DFT results

B2GP-PLYP-D3(BJ)//ωB97X-D3(BJ) run on gas-phase DEA reaction C2F5CH2OH + e⁻ → CF3CF2CH2O⁻ + H, parent molecule: 2,2,3,3,3-pentafluoro-1-propanol (remark: not checked against measurements) finished: thermodynamic threshold (T = 0 K) = 1.80 eV
PBE0-D3(BJ)/SMD//B3LYP-D4 run on Si–Si scission by HF2⁻(aq) at SiH2-Si in a Si(100) cluster model (edge site, H-terminated Si10 cage), 3 further explicit waters, etchant at 1 mol/L, associative path (remark: this method missed its lab check; rough, as its top isn't a saddle; B3LYP-D4 and ωB97M-V disagree, so the saddle may be misplaced) finished: ΔG‡(25 °C, largest rise from reactants or any earlier minimum) = 104.0 kJ mol⁻¹, per-bond log10 TST rate (rate in s⁻¹) for 1 M etchant at T = 25 °C = -5.4
DD-RSH-CAM run on ZrO2 in Pca21, #29, point defect Co_i (remark: a lower state may be missing; less sure for a partly filled d or f shell; this method missed its lab check) finished: E(+2/+3) - E_VBM = 1.66 eV, E_CBM - E(+2/+3) = 4.80 eV, E(+1/+2) - E_VBM = 4.48 eV, E_CBM - E(+1/+2) = 1.99 eV, E(0/+1) - E_VBM = 5.35 eV, E_CBM - E(0/+1) = 1.12 eV
DD-r²SCAN run on GaN, nearest-neighbor F_N–Li_Ga pair, in its lowest form at each charge (remark: not checked against measurements) finished: relaxation volume ΔV_rel of the 0 charge state = 3.7 Å^3, strain derivative of the formation energy in charge state 0 under tensile biaxial strain in the (001) plane = -85 meV/%, rate of change of the formation energy with uniaxial-stress tensile strain along [100], q = 0, lowest value over orientations = -29 meV/%, maximum ∂E_form/∂ε over orientations, uniaxial tension along [100] with lateral relaxation, charge state 0 = -28 meV/%
PBEsol on r²SCAN+rVV10 geometries run on ferroelectric Pca2_1 HfO2(001) film sandwiched between Zr-terminated ZrN(111) electrodes under short-circuit conditions, 8 cation planes thick, rock-salt ZrN strained to fit the film, abrupt single-domain model, polarization counted from cubic fluorite (remark: the same calculation in HSE06 missed its lab check; the electrode is strained by up to 6.9%) finished: Schottky barrier for electrons ΦBn (P away from the contact) = 1.00 eV, Φn (P pointing toward the interface) = 0.58 eV, φBp at the interface where P points from the electrode into the film = 3.34 eV, Φp (P pointing toward the interface) = 3.77 eV
HISS run on N on O's site in amorphous In-Ga-Zn oxide (In:Ga:Zn = 1:1:2), mean over sites, Fermi level at the conduction band minimum, against ½N2 and ½O2 (remark: a learned potential made the glass; not checked against measurements, and a related check on crystals missed; a single hole may be bound too weakly) finished: energy of formation for charge state 0 = 4.78 eV
rev-vdW-DF2 run on SiHCH3* → SiCH3* + H* on Co/Si-terminated CoSi2(110) (remark: not checked against measurements) finished: reaction energy relative to isolated adsorbed species, without coadsorbate interactions = -0.33 eV
ωB97M-V/SMD//B3LYP-D4 run on first intermediate in the aqueous cleavage of the Si-Si bond of Si(OH)3-SiH3 (a cluster model of silicon) by OH⁻ with N(CH3)4⁺, 3 further explicit waters, etchant at 1 mol/L, its parts already together, associative path; at this point: adduct finished: Wiberg bond index of the Si–Si bond to the leaving group = 0.84, IAO atomic charge at the Si centre = 1.53 e, leaving-silicon IAO charge = 0.22 e
HSE06 run on wurtzite AlN with Mg on 12.5% of the cation sites and Ge on 12.5% of the cation sites, stress-free, one quasi-random Al36Mg6Ge6N48 cell, single domain (remark: the same calculation in r2SCAN+rVV10 missed its lab check) finished: d33 = 5.4 pm/V, d31 = -2.3 pm/V, d15 = -3.0 pm/V, effective thin-film piezoelectric constant d33,f, clamped in plane, along c = 4.09 pm/V
PBEsol on HSE06 geometries run on alpha-quartz SiO2 in P3221, #154, point defect C_O, charge -1, spin 1/2, about C1 symmetry, nucleus: Si with 3 O at 1.65 to 1.66 Å and 1 C at 1.74 Å, 1.74 Å from the atom with the most spin finished: spin-up minus spin-down electron count in the atom's Voronoi cell = 0.043 electrons
r²SCAN with semicore states run on a-InGaZnO4 obtained at a quenching rate of 270 K ps⁻¹, O atom (bonded to 1 In, 1 Ga and 2 Zn at 1.87 to 2.19 Å), defect-free, quenched sample 3 (remark: such values missed their lab check; a learned potential made the glass) finished: oxygen-17 quadrupolar coupling C_Q = -2.05 MHz
harmonic transition-state theory on rev-vdW-DF2 run on reaction AlH3(N(CH3)3)* → AlH3* + N(CH3)3* on Ir(111) precovered with 11.6 F per nm², 1.03 nm² cell (remark: this method missed its lab check on clean surfaces' barriers; it may split as it lands; only an estimate, as no saddle converged; may be too fast, as any rise to the separated fragments isn't counted) finished: log10 kf(200 °C) in s⁻¹ = -15.5, log10 kf(300 °C) in s⁻¹ = -10.3, log10 kf(400 °C) in s⁻¹ = -6.7
RPBE run on B segregated at the Σ5 (310)[001] symmetric tilt grain boundary in bcc W, one solute atom per 0.79 nm² (remark: the same calculation in r2SCAN missed its lab check) finished: minimum segregation energy over all sites, relative to an interstitial site in bulk W (negative if bound) = -3.93 eV
LAK on r²SCAN geometries run on am-Ga2O3, Ga atom (bonded to 5 O; to 6 O without the defect; 3.34 Å from the defect) at interstitial H (charge +1; as a hydroxyl; nearest metals Ga at 2.4 Å, Ga at 2.5 Å, Ga at 2.8 Å, Ga at 3.3 Å and Ga at 3.3 Å) (remark: such values missed their lab check; a learned potential made the glass; includes a lasting rearrangement of the glass) finished: ⁷¹Ga quadrupole coupling constant (C_Q) = 20.6 MHz
ωB97M-V//ωB97X-D3(BJ) run on gaseous AlClBr2, name: dibromochloroaluminium finished: Br 4p character of the vertically ionized orbital = 93 %, Cl 3p character of the vertically ionized orbital = 7 %, root-mean-square orbital radius r_rms of the electron removed by vertical ionization = 2.3 Å
optB88-vdW//rev-vdW-DF2 run on Rh(acac)(CO) adsorbed on Si-terminated MnP-type RhSi(011) (axes b < a < c), acac: acetylacetonate (remark: the same calculation in rev-vdW-DF2 missed its lab check) finished: formation energy relative to Rh(s), CH4(g), H2O(g) and H2(g) = 4.70 eV
r²SCAN+rVV10 run on 180° ferroelectric domain wall lying in the (21-30) plane of wurtzite BN, an IDB* with a kink every 2½ cells, whose step moves those kinks (remark: not checked against measurements) finished: EDW = 939.4 mJ/m², activation energy per unit area for moving the entire domain wall one step = 630.5 mJ/m², zero-barrier field for rigid domain-wall motion at 0 K = 68 MV/cm, ΔP across the domain wall = 426.3 μC/cm²
r2SCAN run on α-SnO in P4/nmm, #129, nearest-neighbor Y_Sn–H_i pair, charge 0, C4v symmetry, local vibrational mode: the highest of 2, mainly a stretch of Y-H finished: change in harmonic wavenumber upon deuteration at the defect's H site = -393.7 cm^-1, harmonic isotopic frequency ratio ω_H/ωD (D substituted for the H atom of the defect) = 1.405
r²SCAN+rVV10 run on TiO2 in the anatase structure with Ti-site substitution of 4 Si per 8 f.u., one quasi-random cell, stress-free, space group P2221 (remark: not checked against measurements) finished: effective co-ordination number of titanium = 5.9, greatest distance of any Ti atom from its ideal site = 0.12 Å, greatest distance of any O atom from its ideal site = 0.21 Å
rev-vdW-DF2 run on CH3C(O)CC(CH2)O adsorbed on the Mo(110) surface (remark: this method missed its lab check) finished: formation energy E_f with respect to gaseous CH4, H2O and H2 = 2.91 eV
transition-state theory on rev-vdW-DF2//r²SCAN+rVV10 run on a-Ta2O5 slab with 4.7 surface OH per nm², (cyclopentadienyl)trimethoxohafnium adsorbed, 1.27 nm² cell, gas at 10 Pa (remark: not checked against measurements; includes a rearrangement of the surface; one patch of a glass that a learned potential made; the slab has a lower form) finished: log10 of the equilibrium fractional coverage by the intact molecule at 250 °C, ignoring reactions = -4.3
r²SCAN+rVV10 run on 180° DW on (010) in o-Zr0.911Si0.089O2 (Pca21), with the tetragonal pattern reversed and the polar layers in register, which is locally Pbca, one random arrangement of 168 sites (remark: not checked against measurements; a lower form on the path isn't counted) finished: EDW = 51 mJ/m²
transition-state theory on CCSD(T)//ωB97M-V run on gas-phase reaction NbH5 + NH3 → NbH4(NH2) + H2 (remark: not checked against measurements; the reactants first form a complex; the barrier from the reactants' complex may be much higher; at the collision or kT/h limit) finished: log10(k_obs/s⁻¹) under pseudo-first-order conditions, 100 Pa co-reactant, 200 °C = 7.0
ωB97M-V/SMD//B3LYP-D4 with no outer waters run on [Cd(C3H2O4)(H2O)6] species in an aqueous medium, distorted capped trigonal prismatic, singlet, ligand bound by 1 carboxyl O; ligand, in any protonation state: malonate finished: energy of the highest occupied molecular orbital = -9.690 eV, energy of the lowest unoccupied molecular orbital (which may be diffuse) = 0.418 eV, ΔG_solv (implicit solvent) = -303.7 kJ mol⁻¹, dipole moment μ = 27.72 D
r²SCAN+rVV10 run on originally pristine β-phase Si3N4(10-10) surface that has adsorbed 6.8 HCl per square nanometer, 1.32 nm² cell (remark: a rebuilt layer, which a real surface needn't reach) finished: energy of the highest occupied electronic state in the slab's upper half, with the vacuum level at zero = -6.34 eV, lowest empty level of the top half of the slab, measured from vacuum = -1.64 eV
DD-PBE0 on r²SCAN+rVV10 geometries run on anatase TiO2:Sc (2 Sc replacing Ti, 1 O vacancy, 16-formula-unit cell), lowest arrangement found, stress-free, space group Pm (remark: not checked against measurements) finished: calculated E_gap = 3.79 eV
r²SCAN+rVV10 run on adsorbed Co cluster of size n = 3 on Ag(111), lowest flat-lying form finished: shortest Co-Co internuclear distance in the cluster = 2.36 Å, nearest-neighbour distance to surface Ag = 2.58 Å, overall charge state of the cluster from Bader charge analysis = 0.41 e, Hirshfeld-partitioned net spin moment on the supported cluster = 6.3 Bohr magnetons, E_adh (vs. isolated cluster at its as-adsorbed geometry, positive if bound) = 4.85 eV
ωB97X-D3(BJ) run on gaseous Sn(hmds)⁺, singlet, cation of: (bis(trimethylsilyl)amido)tin finished: r(Sn-N) = 1.953 Å
LDA on r²SCAN geometries run on AlTi in P4/mmm, #123, 1/2[1-10](111) slip, under 3% tensile strain along the plane's normal, counting the work against that constant stress (remark: not checked against measurements) finished: unstable stacking energy, atoms relaxed only perpendicular to the fault plane = 770 mJ/m²
DLPNO-CCSD(T)/CBS//B3LYP-D4 plus ωB97M-V/SMD solvation with no outer waters run on reaction [In(H2O)6]³⁺ + Cl⁻ ⇌ [InCl(H2O)5]²⁺ + H2O in aqueous solution (remark: the same calculation in ωB97M-V/SMD missed its lab check; the method's mean absolute error on like measurements is 9.5 log units) finished: log10 of the association constant at 25 °C = 15.8
r²SCAN+rVV10 run on bare Cu(111), full inhibitor layer of trimethoxy(propyl)silane (bound by Si(nPr)(OMe)3 → SiC6H15O3* + ½ H2), 1.48 nm² cell, 2.0 molecules per nm² (remark: the full layer is bonded otherwise than a lone molecule; the full layer is unfavourable at 200 °C and 100 Pa; this layer may not form) finished: widest pinhole diameter upon removal of the most weakly adsorbed molecule = 4.8 Å, fraction of surface area covered by the molecules' vdW spheres = 0.94, largest opening diameter = 1.5 Å, mean molecular height above the surface, measured to the topmost atom = 6.2 Å
rev-vdW-DF2 run on otherwise H-passivated (110) surface of Si, band of the rock of AsH2 bonded to Si (mixed with the bend of SiH bonded to three Si; one mode per cell) at the reacting site after the step AsH3(g) → AsH2* + H* (at two bonded surface atoms (bare Si and bare Si)), 1.3 nm² cell (remark: the product may have lower forms) finished: ω_harm = 604 cm^-1